Computed values

1. intermetallic ScMg3Pt12 in P4/mmm: r²SCAN interband ε2 (3 eV) 14, interband ε2 (5 eV) 6.5
2. Nb2Pr2O7Cl2 in C2/m: r²SCAN hole mass (along b) 1.2 m_e, hole mass (at 11° from a) 4.5 m_e, hole mass (at 11° from the normal to the ab plane) 17 m_e
3. sodium indium aluminum chloride (NaIn2AlCl6) in P-3m1: r2SCAN+rVV10 shifted to the HSE06 gap refractive index at 589 nm (across c) 1.97, refractive index at 589 nm (along c) 1.91
4. cesium iridium antimonide (CsIr2Sb2) in I4/mmm: r2SCAN+rVV10 states at the Fermi level per eV per atom of its element (Ir 5d) 0.28, states at the Fermi level per eV per atom of its element (Sb 5s) 0.010, states at the Fermi level per eV per atom of its element (Sb 5p) 0.31
5. C28H26CuN4O6 in P-1: r2SCAN+rVV10 shifted to the HSE06 gap refractive index at long wavelengths 1.75, electronic permittivity 3.07, refractive index at 589 nm 1.79, birefringence at long wavelengths 0.375, birefringence at 589 nm 0.423, Abbe number 26
6. La4GeS2 in Cmcm: r2SCAN+rVV10 nearest neighbours (La–S) 2.85 Å, nearest neighbours (La–Ge) 3.04 Å
7. thallium zinc bromide (TlZnBr3) in P1: r2SCAN shifted to the HSE06 gap+SOC onset of direct absorption at 1 per μm 4.10 eV, computed onset above band gap 0.13 eV, onset of direct absorption at 10 per μm 4.42 eV, direct absorption at 589 nm 0.00 per μm, efficiency of an ideal solar cell 0.5 μm thick by direct absorption 0.0 %
8. barium magnesium copper phosphide (Ba2Mg2CuP3) in P6_3/mmc: HSE06 computed least direct gap 1.61 eV, computed band gap with spin-orbit coupling 1.03 eV
9. yttrium hafnium copper silicide (YHf2Cu4Si4) in Immm: r²SCAN volume 15.2 Å³ per atom
10. intermetallic Rh2Sn3 in P6_3/mmc: r²SCAN absorption of a small sphere in water (400 to 700 nm) 14 μm²/μm³, absorption of a small sphere in water (700 to 1350 nm) 6.9 μm²/μm³
11. Ba3Pd4Zn2 in C2/m: r²SCAN mean Bader charge (Ba) 1.17 e, mean Bader charge (Pd) -0.88 e, mean Bader charge (Zn) 0.00 e
12. ZnAl2Se4O12 in Pc: r2SCAN+SOC valence spin splitting 0.00 meV, conduction spin splitting 10 meV, conduction spin splitting coefficient α 0.06 eV Å
13. Zr5CN4 in R-3m: r²SCAN mean Bader basin volume (Zr) 11.5 Å³, mean Bader basin volume (C) 14.0 Å³, mean Bader basin volume (N) 12.8 Å³
14. intermetallic NbWNi14 in P4/mmm: r²SCAN energy above hull 37 meV/atom, cohesive energy 5.02 eV/atom, density 10.21 g/cm³, formation energy with spin-orbit coupling -0.052 eV/atom, states at Fermi level with spin-orbit coupling 0.94 per eV per atom
15. barium gold phosphide (Ba2AuP) in R3m: r2SCAN+rVV10 electron density of states mass 0.94 m_e, effective density of conduction states at 300 K 2.3e+19 per cm³, distance to the next conduction band 1.13 eV, hole mass 5.5 m_e, hole density of states mass 19 m_e, effective density of valence states at 300 K 2e+21 per cm³
16. chromium vanadium oxide (CrVO5) in Pnma: r2SCAN+U energy of formation -1.96 eV per atom
17. HfRhPdCu in Pmmm: r²SCAN elastic constant (C11) 289 GPa, elastic constant (C12) 173 GPa, elastic constant (C13) 150 GPa, elastic constant (C22) 285 GPa, elastic constant (C23) 136 GPa, elastic constant (C33) 276 GPa
18. titanium nitride (Ti5N2) in C2/c: r²SCAN mean interband ε2 from 800 to 2500 nm 40
19. yttrium indium gallium oxide (Y4InGaO) in Cmcm: r²SCAN electrons per atom (filled shells, Ga 4s) 1.2, band centre from the Fermi level (filled shells, Ga 4s) -6.08 eV, electrons per atom (filled shells, Ga 4p) 2.7, band centre from the Fermi level (filled shells, Ga 4p) -1.44 eV, electrons per atom (filled shells, O 2p) 4.9, band centre from the Fermi level (filled shells, O 2p) -6.14 eV
20. intermetallic RuRhPt2 in R3m: r²SCAN electrons per atom (filled shells, Ru 4d) 7.1, band centre from the Fermi level (filled shells, Ru 4d) -3.19 eV, electrons per atom (filled shells, Rh 4d) 8.1, band centre from the Fermi level (filled shells, Rh 4d) -3.22 eV, electrons per atom (filled shells, Pt 5d) 8.9, band centre from the Fermi level (filled shells, Pt 5d) -3.72 eV
21. LaZn2Ge2 in I4/mmm: r²SCAN (remark: metallic, and in good metals electrons carry most of the heat) bulk over shear modulus 2.93, longitudinal sound speed 4.07 km/s, transverse sound speed 1.97 km/s, mean sound speed 2.22 km/s, Debye temperature 244 K, minimum lattice thermal conductivity 0.61 W/(m K)
22. zinc titanium nitride (ZnTi5N6) in C2/m: r²SCAN colour CIELAB (L*) 57, colour CIELAB (a*) 24, colour CIELAB (b*) 4, colour CIELAB (C*) 24
23. Rb3LuSb2O6 in P-3m1: r2SCAN+SOC r2SCAN gap with the coupling 3.01 eV
24. Ba4PI3 in Cmmm: r2SCAN+rVV10 permittivity at 633 nm (ε1) 1.8, permittivity at 633 nm (ε2) 0.74